DFT results

gallium arsenide, W$_{i}$, charge state +1, total spin 1/2, approximate point group C3v by HSE06 -> sum of As atomic spin populations 0.21 electrons, sum of Ga atomic spin populations 0.06 electrons, sum of W atomic spin populations 0.73 electrons